Mo(110), with half a layer of O in threefold hollows (2×1), reacted Hf(NMe2)4 (split into C6H18HfN3 (on Mo and O) and C2H6N (on Mo)), coverage 0.89 per nm²
functional: r2SCAN on r2SCAN+rVV10 geometries
remark: other products may be lower
work function after adsorption: 3.74 eV